{"formula": "CaVGe3", "sg": "P63/mmc", "xc": "DFT (PBEsol)", "volume [Å³ per atom]": 18.2}